DFT results

The (0 0 1) surface of MnGaGe (manganese gallium germanide) (I4/mmm, tetragonal) (17.2 Å film) was studied in HSE06 (remark: doubtful: it includes the strain energy of another functional's geometry), where its surface energy per unit area equals 0.61 J m-2.
Within SevenNet-0 (machine-learned potential), the (10-10) surface of Hg2NbF6 (P-31m) (8.7 Å film) is found to have a surface energy per unit area of 0.11 J m-2.
The (0001) surface of Te (P3121) (4.0 Å film) was studied in PBEsol, where its surface energy per unit area equals 0.61 J m-2.
The (1 1 0) surface of Ni4Si (nickel silicide) (I4/m, tetragonal) (3.8 Å film) was studied in HSEsol (remark: doubtful: it includes the strain energy of another functional's geometry), where its surface energy per unit area equals 2.69 J m-2.
Within r2SCAN, the (1 0 0) surface of Ni2CuIn intermetallic (I-4m2, tetragonal) (5.6 Å film) is found to have a surface energy per unit area of 1.68 J m-2.
The (1 1 0) surface of CdAg2GeSe2Te2 (Fmm2, orthorhombic) (15.3 Å film) was studied in MACE-MPA-0+D3(BJ) (machine-learned potential), where its surface energy per unit area equals 0.51 J m-2.
The (1 1 0) surface of ScPtAgIn intermetallic (F-43m, cubic) (9.3 Å film) was studied in r2SCAN, where its surface energy per unit area equals 1.14 J m-2.
The (1 1 0) surface of CdTe (cadmium telluride) (Pnma, orthorhombic) (7.9 Å film) was studied in HSE06, where its surface energy per unit area equals 0.22 J m-2.
The (0 0 1) surface of Mg2LaY2 intermetallic (Cmcm, orthorhombic) (5.5 Å film) was studied in HSE12s (remark: doubtful: it includes the strain energy of another functional's geometry), where its surface energy per unit area equals 0.88 J m-2.
The (0 1 0) surface of CsK2Cl3 (cesium potassium chloride) (Immm, orthorhombic) (13.1 Å film) was studied in HSE12 (remark: doubtful: it includes the strain energy of another functional's geometry), where its surface energy per unit area equals 0.09 J m-2.
The (10-10) surface of TiNb2C (P63/mmc) (8.0 Å film) was studied in PBEsol, where its surface energy per unit area equals 2.75 J m-2.
Within LDA, the (1 1 0) surface of RhCoZnAl intermetallic (F-43m, cubic) (4.1 Å film) (remark: doubtful: it includes the strain energy of another functional's geometry) is found to have a surface energy per unit area of 2.60 J m-2.